Calculated properties

With r2SCAN, we obtain for Pt3P3S3Cl (space group Cc) a shear modulus of elasticity of 26 GPa and a Young modulus of 65 GPa.